Simulation summary

Task: estimate the optB88-vdW result for WC-type niobium mononitride.
Answer: lowest q = 0 optical phonon frequency ν<sub>opt</sub> (minus sign if imaginary) 515.4 cm⁻¹